Calculations on Cr2SbFeO6 in R3 with r2SCAN yield a maximum spin magnetic moment on a single atom of 3.790 μ_B.

Calculations on Mn2SeTe in P-4m2 (on the lattice of Cd2SeTe) with PBE yield a maximum spin magnetic moment on a single atom of 4.297 μ_B.

Calculations on ScNi6Bi2 in P3m1, #156 with PBE yield a maximum spin magnetic moment on a single atom of 0.280 μ_B.

With PBE+U, we obtain for EuGaSn in Cmcm, #63 a maximum spin magnetic moment on a single atom of 6.750 μ_B.

Calculations on KNiAs3O9 in P-6c2 with r2SCAN yield a maximum spin magnetic moment on a single atom of 1.720 μ_B.

Experimentally, MnGeO3 (orthopyroxene (enstatite type), Pbca) at ambient pressure has an ordered moment of 4.37 μB (for Mn, 1.1 K, first Mn sublattice, neutron diffraction). With PBEsol, we obtain for MnGeO3 (manganese metagermanate) in R3c, #161 (at 2.5 GPa) (remark: not the ground state) a maximum spin magnetic moment on a single atom of 4.423 μ_B.

Calculations on Ca3VO4 in Pm-3m, #221 with PW91+U yield a maximum spin magnetic moment on a single atom of 2.658 μ_B.

Calculations on O3-sodium chromium oxide with r2SCAN (remark: not the ground state) yield a maximum spin magnetic moment on a single atom of 2.895 μ_B.

With PBE, we obtain for MnPd2Bi in Pmma a maximum spin magnetic moment on a single atom of 3.890 μ_B.

With PBE+U, we obtain for SrCo2Si2O7 in Pmn21, #31 a maximum spin magnetic moment on a single atom of 2.690 μ_B.

Calculations on SrGdMn2O5 in I4/mmm with PBE+U yield a maximum spin magnetic moment on a single atom of 6.820 μ_B.

Calculations on W2CrReO12 in Imm2, #44 with PBEsol yield a maximum spin magnetic moment on a single atom of 0.355 μ_B.